CaNiCuSi2 in I-4m2; PET-OMat-S (machine-learned potential); volume 15.8 Å³ per atom
pyrite-type PbO2 in Pa-3; LAK; theoretical band gap 0.00 eV; vs experiment: PbO2 (β, P42/mnm): optical gap = 1.7 eV
CsRbP2F8 in C2; LDA; formation energy -2.66 eV per atom
CaCdO2 in P4/mmm; r2SCAN+D3(BJ); volume 13.2 Å³ per atom
zinc blende ZnS in F-43m, (111) plane strained biaxially by -1%; r2SCAN; lattice constant a 5.362 Å; density 4.198 g/cm³; mean distance to the nearest neighbour 2.320 Å; shortest distance from S to its first shell of neighbours 2.320 Å; longest distance from S to its first shell of neighbours 2.328 Å; strain normal to the (111) plane 0.629 %; vs experiment: unstrained ZnS (sphalerite, F-43m): a = 5.406 Å (synthetic); unstrained ZnS (zinc blende, F-43m): density = 4.1 g/cm³ (average for mineral)
ordered Sn0.25Si0.5Ge0.25 in Imm2; HSE06; energy of mixing from SnSi3 and SnGe3 in the Imm2 structure 11.95 meV/atom
YZrCu2Ge2 in P-6m2; HSE06; density of states within about 0.2 eV of the Fermi level 0.287 states/eV per atom
BeLi2SnS4 in I-4; PBEsol; lowest optical phonon at the zone centre (negative if imaginary) 116.4 cm⁻¹; mean electronic relative permittivity 5.297; long-wavelength refractive index (mean over directions) 2.302; birefringence (extraordinary less ordinary index) 0.095
CuNi3Al4 in Cmmm; r2SCAN-L; formation energy -0.56 eV per atom
KCl in Cmcm; r2SCAN; mean electronic relative permittivity 1.968; long-wavelength refractive index (mean over directions) 1.403; vs experiment: KCl (Fm-3m): refractive index = 1.45 (at 10600 nm); KCl (rocksalt, Fm-3m): electronic permittivity = 2.17 (long-wavelength electronic)
rhombohedral Al4C3; PBEsol; lowest optical phonon at the zone centre (negative if imaginary) 167.8 cm⁻¹; mean lattice thermal conductivity at 300 K 25.47 W/(m K); lattice thermal conductivity across the c axis at 300 K 26.28 W/(m K); lattice thermal conductivity along the c axis at 300 K 23.86 W/(m K); mean lattice thermal conductivity at 300 K with a single isotope of each element 25.52 W/(m K)
TaGa in Cmmm; OFR2; mean Fermi velocity 5.691 10⁵ m/s
PrSeF in P4/nmm; r2SCAN (remark: without LO-TO splitting); highest zone-center phonon 304 cm⁻¹
In4C3 in R-3m; PBEsol; elastic constant C33 166.8 GPa; elastic constant C44 53.51 GPa; Poisson's ratio (Hill average) 0.278; longitudinal speed of sound in a polycrystal 5.082 km/s; transverse speed of sound in a polycrystal 2.820 km/s; elastic Debye temperature 365.8 K
D022 VPd3, (001) plane strained biaxially by -1%; MACE-MPA-0 (machine-learned potential); energy relative to the unstrained cell 2.169 meV/atom; mean in-plane stress, positive in tension -2.411 GPa
MgSiO3 in Ibam, +3.38% shear strain between [001] and [010]; HSE06; theoretical band gap 6.11 eV; vs experiment: unstrained MgSiO3 (enstatite, Pbca): band gap = 8.8 eV (300 K, normal-incidence specular reflectance)
B5P2AsBi2 in C2; PBEsol; static dielectric constant 13.4
Mg2YAg in F-43m; MS2; theoretical band gap 0.00 eV
V2WB6 in R-3m; rMS-RPBEl; formation energy -0.52 eV per atom
Na3LuF6 in R3; r2SCAN; theoretical band gap 6.41 eV
InAlPSb in R3m, (0001) in-plane biaxial strain of -3.6%, no out-of-plane cell relaxation; SCAN; density of states within about 0.2 eV of the Fermi level 0.116 states/eV per atom
BiInS3 in Cmc21; HSE06+D3(BJ); volume 25.6 Å³ per atom
SrPd2As2 in I4/mmm; HSE06; density of states within about 0.2 eV of the Fermi level 0.308 states/eV per atom
La2InGe3Al4 in Amm2; PBEsol (remark: without LO-TO splitting); highest zone-center phonon 304 cm⁻¹